Crystal & System & Functional & Remark & Result \\
\hline
gaseous Ir(chd)⁺ & singlet, cation of: (1,3-cyclohexadiene)iridium & ωB97X-D3(BJ) & - & Hirshfeld charge on Ir 0.48 e; Hirshfeld charge on the 1,3-cyclohexadiene ligand 0.52 e \\
amorphous multicomponent oxide with In, Ga and Zn cations in a mole ratio of 1:3:2 & In atom (bonded to 6 O; 3.00 Å from the defect) at interstitial H (charge +1; as a hydroxyl; nearest metals Ga at 2.4 Å, Zn at 2.5 Å, Ga at 2.9 Å, In at 3.0 Å and In at 3.0 Å) & HSE06 on r2SCAN geometries & such values missed their lab check, which had only other elements; a learned potential made the glass & C_Q(¹¹⁵In) 326 MHz \\